WNiLaNaO6 in #11, substitutional manganese impurity at the sodium site, sublattice concentration 1/4 | DFT (r2SCAN) | net spin moment of the cell 12 μB | largest spin moment on one atom 4.395 μB
Ca2K2PAs in #99, substitutional germanium impurity at the arsenic site, sublattice concentration 1/4 | DFT (r2SCAN) | net spin moment of the cell 1 μB | largest spin moment on one atom 0.432 μB
CuAu-ordered CuInS2 in P-4m2, Te substituting for In, 1 in 8 | EV93 | net spin moment of the cell 1 μB | largest spin moment on one atom 0.230 μB
Mo4S5Te3 in #6, substitutional bismuth impurity at the tellurium site (site 1 of 3), sublattice concentration 1/6 | DFT-LDA (remark: doubtful: the moment doesn't fit the electron count, so bands are partly filled on this k-mesh) | net spin moment of the cell 0.706 μB | largest spin moment on one atom 0.193 μB
RbAmCO5 in P63/mmc, neutral O vacancy (3-fold site), 48-atom cell | N12 | net spin moment of the cell 24 μB | largest spin moment on one atom 4.408 μB
Co2AgAl in P-6m2, Pb substituting for Ag, 1 in 9 | DFT (r2SCAN) (remark: doubtful) | net spin moment of the cell 25.02 μB
WCl2Br2 in #71, neutral vacant bromine site (site 1 of 2), 30-atom supercell | rev-vdW-DF2 (remark: doubtful) | net spin moment of the cell 0.185 μB | largest spin moment on one atom 0.022 μB
WO3 in P4/nmm, Er substituting for W, 12.5% Er | DD-r²SCANH (remark: doubtful) | net spin moment of the cell 5.5 μB | largest spin moment on one atom 3.403 μB
barium ytterbium niobate in #225, substitutional nitrogen impurity at the oxygen site, sublattice concentration 1/18 | DFT (r2SCAN) (remark: 4f levels left out; 4f moments left out) | net spin moment of the cell 1.001 μB | largest spin moment on one atom 0.560 μB
Zn3SeTe2 in #25, substitutional bismuth impurity at the tellurium site (site 2 of 3), sublattice concentration 1/8 | WC (remark: doubtful) | net spin moment of the cell 0.222 μB | largest spin moment on one atom 0.035 μB
chromium tin oxide CrSnO2 in #194, substitutional bismuth impurity at the tin site, sublattice concentration 1/8 | HSE12s | net spin moment of the cell 23.8 μB | largest spin moment on one atom 2.698 μB
tin platinum oxide SnPtO4 in #109, substitutional iron impurity at the platinum site, 25% Fe-doped | TASK (remark: doubtful: the moment doesn't fit the electron count, so bands are partly filled on this k-mesh) | net spin moment of the cell 4.686 μB | largest spin moment on one atom 4.134 μB